Task: estimate the r2SCAN result for Ag8In3 (100) (space group C2/m) (slab thickness = 13.5 Å).
Answer: mean NN distance 2.877 Å, geometric slab thickness excluding atomic radii 12.73 Å and shortest interatomic distance 2.780 Å

Q: What does optB88-vdW give for Fe substituting for Ir in Mg2IrInO6 (space group R3) (1 in 4) (remark: not the ground state; doubtful: it includes the strain energy of another functional's geometry)?
A: The ΔE_sub is -1.40 eV.

Task: estimate the HSE06 result for Zr substituting for Ta in TaB (space group Cmcm) (1 in 14).
Answer: ΔE_sub 0.28 eV

Task: estimate the SevenNet-l3i5 (machine-learned potential) result for Hf3BSe3 (010) (space group P2_1/m) (slab thickness = 8.9 Å).
Answer: surface energy γ 1.12 J/m²